According to rev-vdW-DF2 with spin-orbit coupling, a 5-layer stack of BN in Ab Ca Bc Ab Ba stacking (sites lettered from the bottom, anions in capitals) (remark: not checked against measurements) has a ⟨φ⟩_2 − ⟨φ⟩_1 (layer averages of the electrostatic potential at the atoms, numbered from the lowest layer) of -108.1 mV, a ⟨φ⟩_3 − ⟨φ⟩_2 (layer averages of the electrostatic potential at the atoms, numbered from the lowest layer) of -140.2 mV, a ⟨φ⟩_4 − ⟨φ⟩_3 (layer averages of the electrostatic potential at the atoms, numbered from the lowest layer) of -139.8 mV and a ⟨φ⟩_5 − ⟨φ⟩_4 (layer averages of the electrostatic potential at the atoms, numbered from the lowest layer) of -30.8 mV. At the rev-vdW-DF2 level, a 5-layer stack of WSe2 in AbA BcB CaC AbA CaC stacking (sites lettered from the bottom, anions in capitals) (remark: not checked against measurements) shows a ⟨φ⟩_2 − ⟨φ⟩_1 (layer averages of the electrostatic potential at the atoms, numbered from the lowest layer) of -42.6 mV, a ⟨φ⟩_3 − ⟨φ⟩_2 (layer averages of the electrostatic potential at the atoms, numbered from the lowest layer) of -53.3 mV, a ⟨φ⟩_4 − ⟨φ⟩_3 (layer averages of the electrostatic potential at the atoms, numbered from the lowest layer) of -51.5 mV and a ⟨φ⟩_5 − ⟨φ⟩_4 (layer averages of the electrostatic potential at the atoms, numbered from the lowest layer) of 40.7 mV. According to r²SCAN+rVV10, 4L MoS2 (AbA BaB AbA BaB) (sites lettered from the bottom, anions in capitals) (remark: not checked against measurements) has a ⟨φ⟩_2 − ⟨φ⟩_1 (layer averages of the electrostatic potential at the atoms, numbered from the lowest layer) of 7.3 mV, an electron transfer into layer 2 from the underlying layer 1 of -0.07 ×10¹² cm⁻², a ⟨φ⟩_3 − ⟨φ⟩_2 (layer averages of the electrostatic potential at the atoms, numbered from the lowest layer) of 0.0 mV, an electron transfer into layer 3 from the underlying layer 2 of 0.00 ×10¹² cm⁻², a ⟨φ⟩_4 − ⟨φ⟩_3 (layer averages of the electrostatic potential at the atoms, numbered from the lowest layer) of -7.3 mV and an electron transfer into layer 4 from the underlying layer 3 of 0.07 ×10¹² cm⁻². According to LDA, 3L WS2 (AbA/CaC/AcA) (sites lettered from the bottom, anions in capitals) (remark: not checked against measurements) has a ⟨φ⟩_2 − ⟨φ⟩_1 (layer averages of the electrostatic potential at the atoms, numbered from the lowest layer) of 89.8 mV and a ⟨φ⟩_3 − ⟨φ⟩_2 (layer averages of the electrostatic potential at the atoms, numbered from the lowest layer) of -12.2 mV.